Within LDA, CaSr2I6 (P-62m, no. 189) (remark: doubtful: the cell and its end members may not have kept one structure) is found to have a SrI2–CaI2 mixing energy (P-62m endmembers as reference) of -11.25 meV atom⁻¹.